Ca2FeReO6 [#14] by r²SCAN+U shifted to the HSE06 gap => E_onset (direct absorption, α = 10/μm) 1.06 eV, direct-transition absorption coefficient α(589 nm) 25 per μm, limiting efficiency of a 0.5-micrometre-thick solar cell based on the direct absorption spectrum 23.3 %
Bi12GeO20 [#197] by r²SCAN shifted to the HSE06 gap => E_onset (direct absorption, α = 10/μm) 4.15 eV, direct-transition absorption coefficient α(589 nm) 0.00 per μm, limiting efficiency of a 0.5-micrometre-thick solar cell based on the direct absorption spectrum 0.0 %
filled beta-cristobalite-type CsTaN2 by r²SCAN shifted to the HSE06 gap => E_onset (direct absorption, α = 10/μm) 3.38 eV, direct-transition absorption coefficient α(589 nm) 0.00 per μm, limiting efficiency of a 0.5-micrometre-thick solar cell based on the direct absorption spectrum 3.0 %
Ba2ErSbO6 [#225] by r²SCAN shifted to the HSE06 gap => E_onset (direct absorption, α = 10/μm) 6.75 eV, direct-transition absorption coefficient α(589 nm) 0.00 per μm, limiting efficiency of a 0.5-micrometre-thick solar cell based on the direct absorption spectrum 0.0 %
Co3OF5 [#8] by r²SCAN+U shifted to the HSE06 gap => E_onset (direct absorption, α = 10/μm) 2.98 eV, direct-transition absorption coefficient α(589 nm) 0.00 per μm
Cs3SbSe3 [P213] by r²SCAN+rVV10 shifted to the HSE06 gap => E_onset (direct absorption, α = 10/μm) 3.13 eV, direct-transition absorption coefficient α(589 nm) 0.00 per μm, limiting efficiency of a 0.5-micrometre-thick solar cell based on the direct absorption spectrum 3.4 %
Ra2LuPuO6 [#225] by r²SCAN shifted to the HSE06 gap => E_onset (direct absorption, α = 10/μm) 4.96 eV, direct-transition absorption coefficient α(589 nm) 0.00 per μm, limiting efficiency of a 0.5-micrometre-thick solar cell based on the direct absorption spectrum 1.5 %
Ag5F7 [#2] by r²SCAN shifted to the HSE06 gap => E_onset (direct absorption, α = 10/μm) 0.82 eV, limiting efficiency of a 0.5-micrometre-thick solar cell based on the direct absorption spectrum 25.1 %